Computed values

When Ga₂Se₃ (I4₁md) is calculated with DFT-r2SCAN, the magnetic moment is 0.00 μB/atom.

We ran DFT-r2SCAN on Ca₂PO₃N (Pnma) and found that its magnetic moment is 0.00 μB/atom.

We ran r2SCAN+rVV10 on La₃Co₂TlSn₆ (Cmmm) (remark: the magnetic order is undecided) and found that its magnetic moment is 0.13 μB/atom.

When TaWO₅ (C2/c) is calculated with r2SCAN+U, the magnetic moment is 0.00 μB/atom.

When CaCoC (P4₂/mmc) is calculated with DFT-r2SCAN, the magnetic moment is 0.00 μB/atom.

When GeAs4Se7 (P-3m1) is calculated with rev-vdW-DF2, the magnetic moment is 0.00 μB/atom.

When Rb2InGe4As7 (Cm) is calculated with r2SCAN+rVV10, the magnetic moment is 0.00 μB/atom.

When La₂S₃ (Pnma) is calculated with DFT-r2SCAN, the magnetic moment is 0.00 μB/atom.

When LiEr₄Ge₄ (Pnma) is calculated with DFT-r2SCAN (remark: 4f moments left out), the magnetic moment is 0.00 μB/atom.

We ran DFT-r2SCAN on K₃Ca₂BiO₆ (C2/m) and found that its magnetic moment is 0.00 μB/atom.

When BaAl₂Sb₂O₇ (R32) is calculated with DFT-r2SCAN, the magnetic moment is 0.00 μB/atom.

We ran HSE06+D3 on HfSnO₄ (P2/c) and found that its magnetic moment is 0.00 μB/atom.

When BaZnF4 (Cmc21) is calculated with r2SCAN+rVV10, the magnetic moment is 0.00 μB/atom.

We ran DFT-r2SCAN on MgPo (F-43m) and found that its magnetic moment is 0.00 μB/atom.

We ran DFT-r2SCAN on CsAu₂Sn₂ (C2/m) and found that its magnetic moment is 0.00 μB/atom.

When Ba₃Tm₄O₉ (R3) is calculated with DFT-r2SCAN (remark: 4f moments left out), the magnetic moment is 0.00 μB/atom.

We ran DFT-r2SCAN on Ca₂YSbO₆ (P2₁/c) and found that its magnetic moment is 0.00 μB/atom.

We ran DFT-r2SCAN on AuCdIn (F4̄3m) and found that its magnetic moment is 0.00 μB/atom.

When AgIn₃As₂Te₂ (P4̄m2) is calculated with r2SCANh, the magnetic moment is 0.00 μB/atom.

We ran DFT-r2SCAN on Sn₃Te₄ (Pm3̄m) and found that its magnetic moment is 0.00 μB/atom.

When Ba3GaO (Pm-3m) is calculated with r2SCAN+rVV10, the magnetic moment is 0.15 μB/atom.

When alpha-PbO2-type GeO2 (Pbcn) is calculated with DFT-r2SCAN, the magnetic moment is 0.00 μB/atom.

When Ca₂Ga (C2/m) is calculated with optB86b-vdW, the magnetic moment is 0.00 μB/atom.

We ran DFT-r2SCAN on ScCu₃Al₂ (P3̄m1) and found that its magnetic moment is 0.00 μB/atom.